[MACE-MPA-0 (machine-learned potential)] cesium rubidium silver antimonide (CsRbAgSb) [P2_1/m]: formation enthalpy = -0.39 eV atom⁻¹
[DFT (r2SCAN)] Ca2RuCoSn4 intermetallic [Amm2], (001) biaxial strain, ε = +1.5%: length of lattice vector a = 7.535 angstrom, cell length b = 4.333 angstrom, lattice parameter c = 10.84 angstrom, volumetric mass density = 6.711 g/cm³, mean nearest-neighbor separation = 2.764 angstrom, smallest first-neighbour distance of ruthenium = 2.743 angstrom
[PET-OMat-S (machine-learned potential)] barium calcium sulfide (Ba3CaS4) [P4/mmm], cell parameters taken from Ba3CaSe4: elastic tensor component C44 = 20.36 GPa, isotropic Poisson ratio (VRH) = 0.190, polycrystalline longitudinal elastic wave velocity vl = 3.869 km s⁻¹, transverse sound velocity vt of the polycrystalline aggregate = 2.394 km s⁻¹, Debye temperature from elastic constants = 240.2 K
[PBEsol+DMFT] Heusler MnRu2Sb: largest screened d-shell local moment in the paramagnetic phase = 3.664 μ_B, largest unscreened (instantaneous) d-shell local moment = 3.804 μ_B
[DFT (PBEsol)] LaYFe2CGe2 [Cm], -0.5% uniaxial strain along [100]: average DOS within approximately ±0.2 eV of the Fermi level = 0.528 states/eV per atom, strain energy per atom = 0.310 meV atom⁻¹, longitudinal stress in uniaxial tension (+) or compression (−) = -1.087 GPa
[DD-r2SCANH] cristobalite-type PNO [I2_12_12_1]: computed VBM–CBM gap = 8.59 eV
[CHGNet 0.3.0 (machine-learned potential)] cadmium mercury telluride (Cd3HgTe4) [Amm2]: volume = 36.7 Å³/atom
[rev-vdW-DF2] alpha-CO [P213]: length of lattice vector a = 5.523 angstrom, volumetric mass density = 1.104 g/cm³, mean nearest-neighbor separation = 1.142 angstrom, d_min(C–any atom) = 1.142 angstrom; vs observed: a = 5.641 Å (cubic), density = 1.028 g/cm³ (α, 21 K)
[PET-OMat-S (machine-learned potential)] GePb4C4Sn [I-4]: softest optical mode frequency at q = 0 (negative if unstable) = 64.03 cm⁻¹
[SevenNet-0 (machine-learned potential)] yttrium rhodium hydride (YRhH6) [R-3m]: formation enthalpy = -0.41 eV atom⁻¹
[DFT (PBEsol)] fct CoPt, (001) biaxial strain, ε = +3%: average in-plane normal stress (+ tensile, − compressive) = 8.947 GPa
[hybrid DFT (HSE06)] WNi4Al3 [I4/mmm], on the lattice of WRu4Al3: average DOS within approximately ±0.2 eV of the Fermi level = 0.388 states/eV per atom